DFT results

## AlH₃Cl* + WCl₄* → WHCl₄* + AlH₂Cl* on W(110)
RPBE//rev-vdW-DF2 results
remark: this method puts whole depositions too far uphill
energy change of the surface reaction, each species adsorbed on its own: -0.17 eV